Computed values

According to rev-vdW-DF2//r2SCAN+rVV10, the reaction [C2H5S]* + MoCl5 → Cl* + [C2H5S]MoCl4 at a full inhibitor layer of ethanethiol (bound by EtSH → C2H5S* + ½ H2; 6.1 per nm²) on clean tungsten (110) surface (simulation cell cross-section 1.48 nm²) (remark: not checked against measurements) has an energy of the transition state with respect to the separated reactants of 0.81 eV, a final-state energy with products adsorbed, relative to reactants at infinite separation of 0.64 eV and an overall energy change of reaction from isolated reactants to isolated products of 1.26 eV.
According to HISS, an As dangling bond (backed by one Al, one Ga and one In) with added F near the interface of Al2O3 on As-terminated In0.5Ga0.5As(001) (in the In0.5Ga0.5As, 1.1 Å away from interface 1 with Al2O3, top (001) face, arsenic termination) (remark: one site in one model; one charge is only metastable; a lower structure may be missing; the passivant doesn't stay bonded at the defect; the defect moves or rebonds away from this site; the same calculation in HSE06 missed its lab check) has a 0/-1 trap level above the In0.5Ga0.5As valence band edge of 0.91 eV and a -1/-2 trap level above the In0.5Ga0.5As valence band edge of 1.20 eV.
At the DFT-r2SCAN level, an O atom (bonded to 4 Hf at 2.16 to 2.37 Å; 4.4 Å into the amorphous HfO2 from the electrode's outer plane) in a stack of amorphous HfO2 film with TiN(001) top and bottom electrodes (remark: one small model of the interface; the stack has a lower, rebuilt form) shows a Bader charge on O in the ground state of -1.41 e and a number of extra electrons on the core-ionised atom in bands within approximately 1 eV of the Fermi level of 0.00.
At the scalar-relativistic r2SCAN level, an isolated system of one neutral silver atom and one neutral tin atom (lowest-lying state found, classical elastic scattering, repulsive part of the interaction, vs. relative kinetic energy) (remark: not checked against measurements) shows an elastic momentum-transfer cross section Qm at 100 eV of 5.36 Å², an elastic momentum-transfer cross section Qm at 300 eV of 3.52 Å², an elastic momentum-transfer cross section Qm at 1000 eV of 1.96 Å² and an elastic momentum-transfer cross section Qm at 3000 eV of 1.08 Å².
At the B2GP-PLYP-D3(BJ)//ωB97X-D3(BJ) level, the gas-phase dissociation GaMeEt → GaMe + C2H5 (remark: not checked against measurements) shows a BDE at 0 K of 1.20 eV.
At the one-shot HSE06 on r2SCAN+rVV10 orbitals and geometries level, a free-standing (10-10) film of 6 cation layers cut from wurtzite (P63mc) ZnO (bare) (remark: this method missed its lab check; the k-mesh can miss a band edge) shows an ionization energy (IE) from the bulk VBM to the mean vacuum level of the two faces of 7.32 eV.
At the RPBE-D3//r2SCAN+rVV10 level, BCl3 on the 2×1 reconstructed Si(100) surface terminated by one H per dimer atom (molecular adsorption, coverage 0.85 nm⁻²) (remark: not checked against measurements) shows an adsorption energy, negative when adsorption is favourable of -0.25 eV.
According to r2SCAN with semicore states, an In atom (bonded to 6 O at 2.06 to 2.54 Å) in amorphous InGaZnO4 (pristine structure from quench run 2) (remark: such values missed their lab check, which had only other elements; a learned potential made the glass) has a quadrupole coupling constant C_Q of ¹¹⁵In of -320 MHz.
At the LAK on r2SCAN geometries level, an O atom (bonded to 4 Ga; 3.16 Å from the defect) at an O vacancy holding one H (charge +1; as H on metal; the missing O was bonded to 3 Ga; nearest metals Ga at 1.7 Å, Ga at 1.9 Å, Ga at 2.1 Å, Ga at 3.3 Å and Ga at 3.4 Å) in amorphous Ga2O3 (remark: such values missed their lab check; a learned potential made the glass) shows a ¹⁷O quadrupole coupling constant (C_Q) of 2.49 MHz.
According to r2SCAN+rVV10 on rev-vdW-DF2 geometries, an ordered monolayer of the thiol C12H23F3S (R-SH → RS* + H*, R = 12,12,12-trifluorododecyl, H* on a surface anion) on adsorbate-free Cu2O(111) (remark: not checked against measurements; a non-stoichiometric surface may be more stable; a small difference, which magnifies errors; at one density or more, includes a rearrangement of the surface) has a ΔE_rxn per additional molecule for a coverage change from 2.15 to 3.23 nm⁻² (exothermic if negative) of -2.0 eV.
At the rev-vdW-DF2 level, the bond-breaking step that turns adsorbed Ti(NH)Cl2 into adsorbed Ti(NH)Cl plus chlorine adatom on N/Ti-terminated TiN(100) shows a Ti-Cl bond length in the transition state (breaking bond) of 3.51 Å, a magnitude of the imaginary frequency at the transition state in the rigid-slab approximation of 64 cm⁻¹, a q_ads(TS), net Bader charge of -0.85 e and a ZPVE correction to the forward barrier height of -0.01 eV.
At the PBEsol on HSE06 geometries level, the mean line of the regular O atoms inside the amorphous In2O3 in a stack of amorphous HfO2 on amorphous In2O3 (remark: one small model of the interface) shows an atom-to-atom standard deviation σ of the O 1s chemical shift (initial state) of 0.33 eV.